{"formula": "La3BiSe2", "sg": "P-3m1", "case": "(0001)-plane biaxial strain: +1.5%", "xc": "r2SCAN", "mean atomic volume [Å³/atom]": 31.5}
{"formula": "Ta3Pd2", "sg": "I4/mmm", "case": "(100)-plane biaxial strain: -3%", "xc": "PBEsol", "mean atomic volume [Å³/atom]": 16.1}
{"formula": "Cr2GaN", "sg": "R3m", "case": "spins alternating (11-20) planes", "xc": "r2SCAN", "mean atomic volume [Å³/atom]": 11.6}
{"formula": "Sc2In3BN6", "sg": "P3m1", "xc": "PBEsol", "mean atomic volume [Å³/atom]": 10.9}
{"formula": "Li2MgSiS4", "sg": "I-4", "case": "+1% biaxial strain in the (001) plane", "xc": "PBEsol", "mean atomic volume [Å³/atom]": 20.1}
{"formula": "Na2La2SbCl5", "sg": "I4/mmm", "case": "at 1 GPa", "xc": "optB88-vdW", "mean atomic volume [Å³/atom]": 31.5}
{"formula": "VSn2PtS8", "sg": "P2/m", "case": "[100] axis strained uniaxially by -2.4%", "xc": "r2SCAN+rVV10", "mean atomic volume [Å³/atom]": 20.6}
{"formula": "Mg2SOCl2", "sg": "C2", "xc": "rev-vdW-DF2", "mean atomic volume [Å³/atom]": 18.8}